First-principles data

At the HSE level, interstitial N in diamond cubic Si [Fd-3m] (charge 0, spin 1/2, about Cs symmetry, nucleus: Si with 1 N at 1.73 Å and 3 Si at 2.29 to 2.65 Å, with the most spin) (remark: the isotropic part lacks core polarization) shows a ²⁹Si Fermi contact term of -171 MHz and an anisotropic ²⁹Si hyperfine constant b (A∥ = a + 2b) of -49.0 MHz.